{"formula": "Au3Rb2CsAs2", "sg": "R-3m, No. 166", "case": "neutral Cs vacancy, 32-atom simulation cell, with respect to the elemental phases", "xc": "HSE", "remark": "doubtful: it includes the strain energy of another functional's geometry", "E_f [eV]": 2.11}
{"formula": "TaHf4VC6", "sg": "P1, No. 1", "case": "neutral Hf vacancy (site 2 of 4), 36-atom simulation cell, with respect to the elemental phases", "xc": "vdW-DF", "remark": "doubtful: it includes the strain energy of another functional's geometry", "E_f [eV]": 6.50}